SiF(CH3)3 + Al(CH3)3 → Si(CH3)4 + Al(CH3)2F ligand-exchange transition state in the gas phase, reaction path with 2S+1 = 1 / ωB97X-D3(BJ) / length of the breaking Si–F bond 1.87 Å / bond order (Mayer) of the Si–F bond undergoing cleavage 0.52 / length of the breaking Al–C bond 2.05 Å / bond order (Mayer) of the Al–C bond undergoing cleavage 0.71 / distance between the Si and C atoms of the bond being made 2.46 Å / BO_Mayer(Si–C) of the forming bond 0.41